First-principles data

DFT-PBEsol predicts that a 2D slab of VHfS2Se2 (remark: doubtful) has a work function Φ of 5.55 eV.
DFT-PBEsol predicts that a neutral lanthanum antisite on the rhodium site (LaRh) in Zn3Rh2La (P6/mmm) (36-site supercell, all Δμ = 0 relative to the elemental phases) has a formation energy of 2.08 eV.
rVV10 gives a 2D slab of TlCaI3 (P21/m) (layer number N = 1) an IP of 5.98 eV.
BLYP gives a thin film exposing the (010) face of InCuS2 (ca. 8 Å thick, in the ordered crystal's own setting, outermost S sites occupied by Te) a calculated Eg^dir of 0.955 eV.